DFT results

The reaction P(SiH3)3(g) → P(SiH3)2* + SiH3* (dissociative adsorption) at two bonded surface atoms (bare Si and bare Si) on otherwise H-terminated Si(110) (lateral cell area of 1.25 nm²) was studied in RPBE//r2SCAN+rVV10 (remark: r2SCAN+rVV10 missed its lab check on barriers), where its surface reaction barrier from the adsorbed reactant, E_act equals 0.08 eV, its transition-state energy relative to the separated reactants equals 0.06 eV and its reverse barrier height Eb,rev equals 0.90 eV.